Formula & Space group & Case & Method & Calculated VBM–CBM gap [eV] \\
\hline
MgAgAs-type LuPtSb & - & (110) surface plane, 11.4 Å film & HISS & 0.18 \\
layered LiMoO$_{2}$ & R$\bar{3}$m, No. 166 & (10$\bar{1}$0) surface plane, 4.8 Å film & HSE06 & 0.00 \\
Rb$_{2}$PdBr$_{4}$Cl$_{2}$ & I4/mmm, No. 139 & (101) surface plane, 11.8 Å film & HSE06 & 1.81 \\
Hf5SSe8Te & Cm & - & vdW-DF2 & 0.44 \\